Calculated properties

Q: What does HSE12 give for a Ti-on-Nb substitution (TiNb) in CrSi2-type niobium digermanide (1 in 9)?
A: The density of states N(E) averaged over approximately E_F ± 0.4 eV is 0.257 states/eV per atom.

Q: What does LDA give for Co3Cr (Pm-3m, cubic)?
A: The density of states N(E) averaged over approximately E_F ± 0.4 eV is 1.462 states/eV per atom, the spin polarization around the Fermi energy is 14.73 % and the highest spin moment of any atom is 0.569 μ_B.

Task: estimate the AM05 result for a neutral Pd monovacancy (VPd) in GaCuPdIr (F-43m, cubic) (32-atom cell).
Answer: density of states N(E) averaged over approximately E_F ± 0.4 eV 0.473 states/eV per atom

Q: What does BEEF-vdW give for SiGe17C2 (Pm) (far pair)?
A: The density of states N(E) averaged over approximately E_F ± 0.4 eV is 0.081 states/eV per atom.

Q: What does r2SCAN give for a Fe-on-Ni substitution (FeNi) in Zn3Ni2Ca (P6/mmm, hexagonal) (1 in 12) (remark: doubtful)?
A: The density of states N(E) averaged over approximately E_F ± 0.4 eV is 0.440 states/eV per atom.

Task: estimate the r2SCAN+SOC result for NiPd2Te6 (P-31m, trigonal).
Answer: density of states N(E) averaged over approximately E_F ± 0.4 eV 0.479 states/eV per atom

Q: What does PBEsol+U give for plutonium dioxide (Fm-3m, cubic) (remark: doubtful)?
A: The density of states N(E) averaged over approximately E_F ± 0.4 eV is 0.764 states/eV per atom and the spin polarization around the Fermi energy is 100 %.

Task: estimate the AM05 result for Mg substituting for Ti in TiV3 (Fm-3m) (1 in 8).
Answer: density of states N(E) averaged over approximately E_F ± 0.4 eV 1.721 states/eV per atom

Q: What does HISS give for a neutral Pt vacancy in PtCu (I41/amd) (32-atom cell)?
A: The density of states N(E) averaged over approximately E_F ± 0.4 eV is 0.399 states/eV per atom.

Task: estimate the PBEsol result for a neutral O vacancy (next to 2 Fe) in Ba2FeTaO6 (P4/mmm) (30-atom cell) (remark: not the ground state).
Answer: density of states N(E) averaged over approximately E_F ± 0.4 eV 0.272 states/eV per atom, spin polarization around the Fermi energy -66.92 %, total spin magnetic moment of the cell 11.15 μ_B and highest spin moment of any atom 3.270 μ_B

Task: estimate the HSE06 result for Co substituting for Ir in ScIrO4 (P21/c) (1 in 8).
Answer: density of states N(E) averaged over approximately E_F ± 0.4 eV 0.025 states/eV per atom, spin polarization around the Fermi energy -7.86 %, total spin magnetic moment of the cell 4 μ_B and highest spin moment of any atom 1.074 μ_B

Q: What does PBEsol give for a Nb-on-Ta substitution (NbTa) in Co5RuTa2 (Cmmm, orthorhombic) (1 in 8)?
A: The density of states N(E) averaged over approximately E_F ± 0.4 eV is 1.097 states/eV per atom.

Q: What does PBEsol give for Hf substituting for Ta in L12 TaCo3 (Pm-3m) (1 in 8)?
A: The density of states N(E) averaged over approximately E_F ± 0.4 eV is 1.133 states/eV per atom.

Q: What does LDA give for YMg5Ca2 (I4/mmm, tetragonal)?
A: The density of states N(E) averaged over approximately E_F ± 0.4 eV is 0.669 states/eV per atom.

Task: estimate the SOGGA result for In4IrLa (Pmma, orthorhombic).
Answer: density of states N(E) averaged over approximately E_F ± 0.4 eV 0.421 states/eV per atom

Q: What does HSE06 give for Al4CoIr2La (R-3m, rhombohedral)?
A: The density of states N(E) averaged over approximately E_F ± 0.4 eV is 0.303 states/eV per atom.

Q: What does r2SCAN+SOC give for a neutral C-on-Si antisite defect (CSi) (site 1 of 2) in MoTiSiC3 (P3m1, trigonal) (48-atom cell)?
A: The density of states N(E) averaged over approximately E_F ± 0.4 eV is 0.225 states/eV per atom.

Q: What does r2SCAN give for a neutral La monovacancy (VLa) (next to 7 Pt) in AuPt3La4 (Pmm2, orthorhombic) (32-atom cell)?
A: The density of states N(E) averaged over approximately E_F ± 0.4 eV is 0.728 states/eV per atom.

Task: estimate the r2SCAN result for an As-on-N substitution (AsN) in MoTaN (P4/nmm, tetragonal) (6.25% As).
Answer: density of states N(E) averaged over approximately E_F ± 0.4 eV 0.279 states/eV per atom

Q: What does PBEsol give for a Zn-on-Ga substitution (ZnGa) in GaRhRuTa (I-4m2, tetragonal) (1 in 8)?
A: The density of states N(E) averaged over approximately E_F ± 0.4 eV is 0.331 states/eV per atom.

Q: What does r2SCAN+SOC give for a neutral Mg vacancy in Sr5MgZn2 (Fmmm) (32-atom cell)?
A: The density of states N(E) averaged over approximately E_F ± 0.4 eV is 1.058 states/eV per atom.

Task: estimate the rVV10 result for a Mo-on-Ru substitution (MoRu) in Al3Ru2 (I4/mmm, tetragonal) (1 in 10).
Answer: density of states N(E) averaged over approximately E_F ± 0.4 eV 0.336 states/eV per atom

Q: What does r2SCAN+D3(BJ) give for CuCaAs (P-6m2, hexagonal)?
A: The density of states N(E) averaged over approximately E_F ± 0.4 eV is 0.206 states/eV per atom.

Q: What does r2SCAN give for a neutral As vacancy in AuGeAs2 (I-42d) (32-atom cell)?
A: The density of states N(E) averaged over approximately E_F ± 0.4 eV is 0.413 states/eV per atom.

Task: estimate the r2SCAN result for a Sr-on-Ca substitution (SrCa) in Al4Pd3Ca2Ge (P-4m2, tetragonal) (1 in 8).
Answer: density of states N(E) averaged over approximately E_F ± 0.4 eV 0.436 states/eV per atom

Task: estimate the PBEsol result for a Co-on-Ta substitution (CoTa) in tantalum disilicide (P3_112, trigonal) (1 in 9).
Answer: density of states N(E) averaged over approximately E_F ± 0.4 eV 0.327 states/eV per atom

Task: estimate the LDA result for MoNi2Si2 (P4/mbm).
Answer: density of states N(E) averaged over approximately E_F ± 0.4 eV 0.271 states/eV per atom

Task: estimate the PBEsol result for Nb7TaN5 (Amm2, orthorhombic).
Answer: density of states N(E) averaged over approximately E_F ± 0.4 eV 0.523 states/eV per atom

Q: What does HSE06 give for a neutral Ga-on-Sn antisite defect (GaSn) in SnGa2La5 (I4/mcm, tetragonal) (32-atom cell)?
A: The density of states N(E) averaged over approximately E_F ± 0.4 eV is 0.773 states/eV per atom.

Task: estimate the r2SCAN result for a Cu-on-Ge substitution (CuGe) in Ti5Ge3 (P6_3/mcm, hexagonal) (1 in 12).
Answer: density of states N(E) averaged over approximately E_F ± 0.4 eV 0.694 states/eV per atom

Q: What does HSE03 give for Ir8Mn (I4/mmm, tetragonal)?
A: The density of states N(E) averaged over approximately E_F ± 0.4 eV is 0.629 states/eV per atom, the spin polarization around the Fermi energy is 9.72 % and the highest spin moment of any atom is 3.779 μ_B.

Task: estimate the PBEsol result for Ga at a substitutional site (GaCo) in hcp cobalt (P6_3/mmc, hexagonal) (1 in 36).
Answer: density of states N(E) averaged over approximately E_F ± 0.4 eV 0.997 states/eV per atom, spin polarization around the Fermi energy -44.20 % and highest spin moment of any atom 1.657 μ_B